Simulation summary

compound  space group  case  functional  remark  result
gas-phase ion-pair formation e⁻ + SeMe(NHtBu) → SeMe⁻ + NHtBu⁺ (rearranged) + e⁻  -  -  CCSD(T)//ωB97X-D3(BJ)  not checked against measurements  0 K thermochemical threshold energy 5.64 eV
Y on Ta's site in amorphous Ta50N32O18  -  mean over sites  r²SCAN  not checked against measurements; a learned potential made the glass; only 2 sites gave a value; sites were chosen for an easy hop of the host's atom  dopant–vacancy pair binding energy, adjacent Ta vacancy, positive if attractive 0.44 eV; activation energy of the vacancy hop relative to that of Ta itself (difference in barriers minus vacancy binding) -1.91 eV
Mg/Ta co-substituted Pca2₁ Hf0.5Zr0.5O2 (Mg on 6.25% of cation sites, Ta on 12.5% of cation sites)  -  no applied stress, one SQS realization with cell contents Hf13Zr13Ta4Mg2O64  r²SCAN  not checked against measurements  isotropic aggregate bulk modulus, (K_V + K_R)/2 192 GPa; isotropic aggregate shear modulus, (G_V + G_R)/2 104 GPa
amorphous Si2N2O with 1.7 NH2, 3.4 OH and 3.4 NH per nm²  -  reaction NH2* + H2S → SH* + NH3 (surface group's replacement), cell area 1.18 nm²  transition-state theory on r2SCAN+rVV10  not checked against measurements; a higher saddle may lie on the way; its edge-sharing tetrahedra may be unusually reactive; one patch of a glass that a learned potential made  log10 of the rate constant (s⁻¹) for reaction from the adsorbed state at 300 °C 6.3; log10 of the rate constant (s⁻¹) for reaction from the adsorbed state at 400 °C 7.0
monoclinic HfO2  #14  H(i)–Y(Hf) center, μ_tot(q = +1) = 1 μB, μ_tot(q = 0) = 0 μB  HSE  such energies were too low in their lab check  photon energy of vertical emission on electron capture at charge +1, if radiative 4.13 eV
cleavage of the Si–N bond by aqueous HF2⁻ in the SiF3-N(CH3)2 cluster model of SiCN  -  with 3 extra explicit water molecules and 1 M etchant, via an associative route  ωB97M-V/SMD//B3LYP-D4  this method missed its lab check  Gibbs free energy of the third intermediate (adduct) relative to the separated reactants at 25 °C -118.2 kJ/mol; Gibbs free energy of the fourth transition state (Si-N bond cleavage) relative to the separated reactants at 25 °C -59.9 kJ/mol; ΔG_PC relative to isolated reactants (T = 25 °C) -129.4 kJ/mol
4-atom rhenium nucleus on clean WC(0001) (W-terminated)  -  most stable isomer lying flat on the surface  r2SCAN+rVV10  -  minimum Re-Re interatomic distance in the cluster 2.38 Å; minimum distance to surface W atoms 2.46 Å; Σq_Bader over the cluster atoms -1.40 e; total Hirshfeld spin moment of the cluster 0.0 Bohr magnetons; adhesion energy of the cluster to the support, without cluster relaxation energy (positive = attractive) 16.10 eV
Au substituting for Mo in free-standing monolayer 2H-MoSe2  -  -  rev-vdW-DF2  such values missed their lab check  (2+/+) thermodynamic transition level above the valence band edge -0.66 eV; (+/0) thermodynamic transition level above the valence band edge 0.36 eV
amorphous gallium zinc oxide with an atomic Ga:Zn ratio of 5:1  -  O atom (bonded to 3 Ga; 3.63 Å from the defect) at an O vacancy (charge +2; the missing O was bonded to 4 Ga; nearest metals Ga at 2.0 Å, Ga at 2.1 Å, Ga at 2.3 Å, Ga at 2.4 Å and Ga at 3.6 Å)  LAK on r2SCAN geometries  such values missed their lab check; a learned potential made the glass  ¹⁷O quadrupolar coupling constant C_Q 5.28 MHz
bare Pt(111) surface  -  C atom (bonded to 3 H and C) of intact adsorbed EtOH, θ = 0.94 nm⁻²  RPBE ΔSCF on r2SCAN+rVV10 geometries  not checked against measurements  core-level C 1s binding-energy shift (relative to C bonded to 3 H and C in gaseous EtOH, after adding the adsorbate-free surface's work function) -1.03 eV
reaction Ti(CH3)Cl3(g) + Si2H6(g) → TiSi2(s) + H2(g) + CH4(g) + 3 HCl(g)  -  -  CCSD(T) with measured sublimation enthalpies and rev-vdW-DF2's formation energy of the solid  -  reaction enthalpy at 298 K 0.16 eV
NH2/NH-terminated β-Si3N4(0001) (6.0 NH2 nm⁻², 6.0 NH nm⁻²)  -  band of the N-H stretch of weakly hydrogen-bonded NH bonded to Hf and Si (one mode per cell) at the reacting site after the step N-Hf(NH2)(NMe2)2* + NH3 → N-Hf(NH2)2(NMe2)* + HNMe2 (earlier: Hf(NMe2)4 binds at N-H and loses NMe2 as HNMe2, then NH3 replaces the grafted group's NMe2 with NH2, releasing HNMe2), 1.5 nm² surface cell  GGA-PBEsol  another conformer than in r2SCAN+rVV10; the product may have lower forms  average bond length for the stretching mode 1.024 Å
the reaction Mo(N(CH3)2)4(NH2)* → Mo(N(CH3)2)4* + NH2* on Mo/N-terminated β-Mo2N(001)  -  -  harmonic transition-state theory on rev-vdW-DF2  this method missed its lab check on barriers  log10 of the forward rate constant in s⁻¹ at 200 °C 4.0; log10 of the forward rate constant in s⁻¹ at 300 °C 5.6; log10 of the forward rate constant in s⁻¹ at 400 °C 6.8; 300 °C reverse rate constant per site at unit coverages, log10(k/s⁻¹) 5.9
the reaction Zr(N(CH3)2)3Cp(g) + 2 SiH3CH3(g) → ZrSi2(s) + 3 CH3NCH2(g) + 7/2 C2H4(g) + 3 H2(g)  -  -  r2SCAN+rVV10//rev-vdW-DF2  this method missed its lab check, putting depositions too far uphill  ZPE-uncorrected reaction energy (electronic energies only) 6.26 eV; ΔG at 200 °C with each gas at 1 bar 1.48 eV; ΔG at 300 °C with each gas at 1 bar 0.59 eV; ΔG at 400 °C with each gas at 1 bar -0.31 eV
aqueous cleavage of the Si-Si bond of SiH(OSiH3)2-SiH3 (a cluster model of silicon's native oxide) by F⁻ with NH4⁺  -  associative mechanism, 3 additional explicit waters, preformed etchant complex at 1 mol/L  ωB97M-V/SMD//B3LYP-D4  this method missed its lab check  electronic energy of the exit-channel complex relative to the separated-reactant asymptote -160.9 kJ/mol
La,Nb co-doped antipolar orthorhombic Pbca ZrO2 with 6.25% La and 6.25% Nb on the cation sites  -  epitaxial constraint: polar phase (001), biaxial strain -2%, orientation of lowest energy for this phase, 1 SQS, Zr28La2Nb2O64  DFT-LDA  not checked against measurements  shortest pseudocubic lattice parameter 4.951 Å; intermediate edge length of the pseudocubic cell 5.126 Å; longest pseudocubic lattice constant 5.233 Å
isolated Pt atom adsorbed at the B-type ledge of Mg(0001) (triangular microfacet geometry)  -  -  transition-state theory on r2SCAN+rVV10  this method missed its lab check on barriers; the adatom is metastable, as it's lower once it enters or rearranges the surface  per-path rate constant for hopping along the foot of the step at 25 °C 22000 s⁻¹; per-path rate constant for hopping along the foot of the step at 100 °C 870000 s⁻¹; per-path rate constant for hopping along the foot of the step at 250 °C 5.8e+07 s⁻¹; per-path rate constant for hopping along the foot of the step at 400 °C 5.9e+08 s⁻¹
amorphous SiO2 with one OH group per six Si atoms (Si36O75H6 model)  -  reaction Si-OH + H2S → Si-SH + H2O of one molecule with one Si-OH bond, single typical site, bond length 1.62 Å, target Si coordination: 4 O, leaving O coordination: 1 H and 1 Si, angle to the bond at O: 114°  PBE0-D3(BJ) on r2SCAN+rVV10 geometries  the same calculation in r2SCAN+rVV10 missed its lab check on reaction energies; the glass is a bond-switching model  E_products − E_reactants (free molecule and empty glass as reactants, byproduct removed to the gas phase) 0.55 eV
5-layer stack of BN in Ab Ba Cb Ba Ab stacking  -  stacking listed bottom to top, anions in uppercase  optB86b-vdW  not checked against measurements; this method probably binds layers somewhat too strongly  layer-layer binding energy per vdW interface 25.44 meV Å⁻²
a free-standing (001) film of 6 cation layers cut from antipolar orthorhombic (Pbca) Hf0.5Zr0.5O2  -  indexed on a 10.0 × 5.2 × 5.1 Å cell, Hf and Zr in alternate planes, bare, doped with 2 N for O and 1 O vacancy per 53 Å² cell, dopants in the outermost cation layer  one-shot HSE06 on r2SCAN+rVV10 orbitals and geometries  not checked against measurements; includes a lasting rearrangement of the host  ΔE_sol (reactant NH3, product H2O) 2.297 eV per N
the reaction Si2Cl6* → SiCl2SiCl3* + Cl* on Si-terminated NbSi2(10-12) precovered with 13.7 Si per nm²  -  1.53 nm² cell  optB88-vdW//rev-vdW-DF2  the same calculation in rev-vdW-DF2 missed its lab check on clean surfaces' barriers; the layer has a lower arrangement that the search missed  forward activation barrier from the adsorbed reactant 0.23 eV; E_a,app (from the gas-phase reactant) -0.56 eV
P21/c monoclinic Hf0.5Zr0.5O2 with cation-site Y (3.12%) and anion-site F (1.56%)  -  no applied stress, one SQS realization with cell contents Zr16Hf15YO63F  HSE06 on r2SCAN+rVV10 geometries  not checked against measurements  ΔE vs. Pca2_1 -62.7 meV per formula unit
RuSi  Pm-3m  Rh migration by the vacancy mechanism, on Si's site, paired with a vacancy of Si  r²SCAN  not checked against measurements; an upper bound; activation energies built on it missed their lab check  migration barrier in all three dimensions 2.26 eV; highest saddle-point energy for solute jumps, relative to the most stable solute–vacancy pair 2.03 eV
O3/GaAs(100)(2×2) with As–S dimer termination  -  undissociated, 0.78 molecules/nm²  HSE06-D3//r2SCAN+rVV10  not checked against measurements; at best metastable, as a reacted form is lower in r2SCAN+rVV10  ΔE_ads (negative means binding) -1.61 eV
interstitial O at the (011) twin boundary in MnP-type NiSi  -  one solute atom per 0.66 nm²  r²SCAN  not checked against measurements  segregation energy from its most stable form, which pushes one Ni off its site into an interstice, in bulk NiSi (negative if bound) (most stable site) -0.48 eV
transition state of the gas-phase ligand exchange Cu(hfac)(vtms) + BH3 → CuH(vtms) + BH2OC(CF3)(CHC(CF3)(O))  -  singlet path, step 2 of 2; hfac: hexafluoroacetylacetonate, vtms: vinyltrimethylsilane, SiC5H12  ωB97X-D3(BJ)  -  Cu-O internuclear distance for the bond broken in going from reactants to products 3.04 Å; Mayer bond order (MBO) of the Cu–O bond cleaved during the reaction 0.00; B-H internuclear distance for the bond broken in going from reactants to products 1.28 Å; Mayer bond order (MBO) of the B–H bond cleaved during the reaction 0.61; r_Cu–H (bond formed during the reaction) 1.73 Å; Mayer bond order of the Cu–H bond formed in the reaction 0.37
(101) face of α-cristobalite (SiO2) bearing 4.9 single silanols (≡Si–OH) per square nanometre  -  reaction O-SiH2(SiH3)* + H2O → O-SiH2(OH)* + SiH4 (co-reactant's ligand exchange; following O-H* + Si3H8 → O-SiH2(SiH3)* + SiH4; the grafted Si is bonded to one O of the surface), cell area 1.63 nm²  r2SCAN+rVV10  -  ZPVE correction to ΔE‡ referenced to the adsorbed reactants -0.06 eV; ZPE(TS) − ZPE(separated reactants) 0.05 eV; change in zero-point energy upon adsorption, before any reaction 0.10 eV; ZPE correction to the reaction energy from separated reactants to separated products 0.02 eV
acid dissociation [Co(C2H6O7P2)(H2O)4]⁺(aq) ⇌ [Co(C2H5O7P2)(H2O)3](aq) + H2O + H⁺(aq)  -  ligand, in any protonation state: 1-hydroxyethane-1,1-diphosphonate  PBE0-D3(BJ)/SMD//B3LYP-D4 with no outer waters and a literature proton hydration energy  the same calculation in ωB97M-V/SMD missed its lab check; the method's mean absolute error on like measurements is 4.1 log units; a ligand is largely a radical, so the oxidation state is only formal  −log₁₀ K_a (T = 25 °C) -7.4
rhombohedral LaAlO3  R-3c  Ca on La's site next to Si on Al's site, charge 0, C1 symmetry  HSE06 at r2SCAN's lattice  -  average distance between the defect Si atom and 6 neighboring O atoms 1.813 Å
TiAlN2  I41/amd  Cr migration by the interstitial mechanism, an ordered alloy  r²SCAN  not checked against measurements  diffusion barrier along [001] 0.43 eV; migration barrier in all three dimensions 0.66 eV; highest saddle-point energy along the Cr diffusion path relative to bulk Cr 9.25 eV
dissociation of adsorbed CH3CH(CH3)NH2 into CH3CH(CH2)NH2* and H* on Al-terminated NiAl(100)  -  -  r2SCAN+rVV10//rev-vdW-DF2  the same calculation in rev-vdW-DF2 missed its lab check  forward activation barrier from the adsorbed reactant 1.00 eV; E_a,app (from the gas-phase reactant) -0.62 eV
a 2-atom Co cluster on bare InP(110)  -  lowest form found, including any reaction with the surface  HSE06+D3(BJ)//r2SCAN+rVV10  the same calculation in r2SCAN+rVV10 missed its lab check; an atom lies within the surface; it reacts with the surface, and a lower structure may well be missing  E_b/n relative to isolated adatoms (positive = attractive) -0.16 eV